Computed values

crystal; space group; functional; volume per atom [Å3/atom]
Mg4In4Ge; Cm; DFT (PBEsol); 22